Simulation summary

Calculations on rhombohedral InAl3As2Sb2 (R3m, no. 160) with r2SCAN meta-GGA yield an a-axis length of 4.268 Å and a lattice constant c of 41.85 Å.
With r2SCAN meta-GGA, we obtain for tetragonal CaIn6Sn (P4/mmm, no. 123) an a-axis length of 7.037 Å and a lattice constant c of 4.305 Å.